[PET-OMat-S (machine-learned potential)] orthorhombic InBaP in Pnma: bulk modulus = 38 GPa
[r2SCAN] monoclinic Ti₁₁Sb₅ in C2, Nᵢ⁰, 32-atom simulation cell: largest shift of a host atom = 0.254 Å
[HSEsol] SrPtH4 in Immm, (001) surface, 10.5 Å film: electron affinity = 3.97 eV
[r2SCAN] Ru2CuAl3 in P4/mmm, (110) surface, 8.6 Å film: surface energy = 2.05 J/m²